At the LDA level, marcasite-type OsP2 (space group Pnnm) (+1% uniaxial strain along [100]) shows a calculated direct band gap of 1.086 eV. In the lab, Ga2O3 (R-3c) shows a smallest direct gap of 5.32 eV (corundum). According to PBE+D3, α-Ga2O3 (space group R-3c) has a calculated direct band gap of 2.881 eV. According to GW (G0W0@PBE), Mg<sub>3</sub>ZnO<sub>4</sub> (space group R-3m, #166) has a calculated direct band gap of 5.144 eV. According to GW (G0W0@PBE), Na<sub>2</sub>H<sub>2</sub>SbCl (space group Pm, #6) has a calculated direct band gap of 1.820 eV.